Calculated properties

| Compound | Space group | Case | Functional | DC dielectric constant specified in the AMSET settings | Effective polar phonon frequency in energy units [meV] |
|---|---|---|---|---|---|
| AgCuSiTe3 | Cc | temperature: 600, bands: hse06, carriers: holes, doping: 19 | phonons at Γ and the response to a field (r²SCAN+rVV10) | 14.7 | 23 |
| ordered HgAs1.5P0.5 | P2_12_12_1 | temperature: 600, bands: hse06, carriers: holes, doping: 19 | phonons at Γ and the response to a field (r²SCAN) | 21.3 | 9 |
| ZnCo2Se4 | Fd-3m | temperature: 600, bands: hse06, carriers: electrons, doping: 19 | phonons at Γ and the response to a field (r²SCAN+rVV10) | 15.4 | 20 |
| ordered Sn0.5Ge0.5Te | R3m | temperature: 600, bands: hse06, carriers: electrons, doping: 19 | phonons at Γ and the response to a field (r²SCAN) | 96.1 | 17 |